Simulation summary

Formula, Case, Functional, Remark, Result
gaseous BCl2(dmae)⁺, "doublet, cation of: dichloro(2-dimethylaminoethoxy)borane", ωB97X-D3(BJ), -, shortest distance from the central boron atom to a ligand chlorine atom 1.757 angstrom; center-to-ligand d_max(B–Cl) 1.865 angstrom; internuclear separation R(B–O) 1.482 angstrom; internuclear separation R(B–N) 1.597 angstrom; chlorine–boron–chlorine angle 116 deg; Cl-B-N bond angle (min.) 111 deg
gaseous BCl2(OSiH3)⁺, "doublet, cation of: dichloro(siloxy)borane", ωB97X-D3(BJ), -, shortest distance from the central boron atom to a ligand chlorine atom 1.692 angstrom; center-to-ligand d_max(B–Cl) 1.866 angstrom; internuclear separation R(B–O) 1.337 angstrom; chlorine–boron–chlorine angle 117 deg; Cl-B-O bond angle (min.) 113 deg; maximum Cl-B-O angle 130 deg
gaseous BCl3(AsH3)⁺, "doublet, in loosely held pieces, cation of: (arsine)trichloroboron", ωB97X-D3(BJ), DFT may falsely share the charge between the ion's pieces, minimum B-Cl distance 1.700 angstrom; internuclear separation R(B–As) 3.514 angstrom
gaseous BCl2(OPh)⁺, "doublet, cation of: dichloro(phenoxy)borane", ωB97X-D3(BJ), -, shortest distance from the central boron atom to a ligand chlorine atom 1.709 angstrom; center-to-ligand d_max(B–Cl) 1.724 angstrom; internuclear separation R(B–O) 1.417 angstrom; chlorine–boron–chlorine angle 125 deg; Cl-B-O bond angle (min.) 116 deg; maximum Cl-B-O angle 119 deg
gaseous BCl2Br⁺, "doublet, cation of: bromodichloroborane", ωB97X-D3(BJ), -, shortest distance from the central boron atom to a ligand chlorine atom 1.665 angstrom; center-to-ligand d_max(B–Cl) 1.727 angstrom; internuclear separation R(B–Br) 1.963 angstrom; Br-B-Cl bond angle (min.) 98 deg; maximum Br-B-Cl angle 128 deg; chlorine–boron–chlorine angle 134 deg
gaseous BCl3(NMe3)⁻, "doublet, in loosely held pieces, anion of: trichloro(trimethylamine)boron", ωB97X-D3(BJ), the ion is at best metastable, minimum B-Cl distance 1.848 angstrom; internuclear separation R(B–N) 4.871 angstrom
gaseous BCl3(PMe3)⁺, "doublet, in loosely held pieces, cation of: trichloro(trimethylphosphine)boron", ωB97X-D3(BJ), -, minimum B-Cl distance 1.713 angstrom; internuclear separation R(B–P) 4.283 angstrom